{"compound": "diamond (carbon)", "system": "Fe_i migration, path: the lowest for long-range travel, charge 0", "method": "DFT (PBEsol)", "remark": "a rival form or path lies close; the same calculation in r2SCAN missed its lab check", "volume of migration, defined as +∂Em/∂p [Å^3]": 1.6, "slope of migration energy vs. tensile biaxial strain in the (001) plane [meV/%]": -76, "minimum strain derivative of the migration barrier over orientations, uniaxial stress along [110] (tensile strain positive) [meV/%]": -169, "(∂Em/∂ε)_max over orientations, uniaxial stress along [110], tension positive [meV/%]": 94}